DFT results

tetragonal SmCo2B2 in #139 | r2SCAN | energy of formation -0.49 eV/atom
LaThSi2 in Cmcm | r2SCAN | energy of formation -0.76 eV/atom
tetragonal WReTe2 in #115 | r2SCAN+rVV10 | energy of formation 0.35 eV/atom
KNaTa2O5F2 in Ima2 | r2SCAN | energy of formation -3.08 eV/atom
hexagonal ScHTe in #187 | r2SCAN | energy of formation -1.05 eV/atom
cubic Fe3InN in #221 | r2SCAN | energy of formation 0.01 eV/atom
trigonal ErScWO6 in #149 | r2SCAN | energy of formation -3.25 eV/atom
CsCl-type LaIn in #221 | r2SCAN | energy of formation -0.64 eV/atom
ZrSeCl3 in P2/c | r2SCAN+D4 | energy of formation -1.81 eV/atom
hexagonal Li3IrPd2 in #187 | r2SCAN | energy of formation -0.35 eV/atom
cubic ScMgPt2 in #225 | r2SCAN | energy of formation -1.13 eV/atom
orthorhombic iron diantimonide in #58 | r2SCAN | energy of formation 0.07 eV/atom; vs observed: formation enthalpy -15.1 kJ/mol (298 K)
rhombohedral Li2BiSe2Br in #160 | r2SCAN | energy of formation -1.12 eV/atom
cubic MgIn3 in #221 | r2SCAN | energy of formation -0.07 eV/atom
orthorhombic AgBaO2 in #63 | r2SCAN+rVV10 | energy of formation -1.61 eV/atom
monoclinic Sn4TeBr6 in #8 | r2SCAN+rVV10 | energy of formation -0.70 eV/atom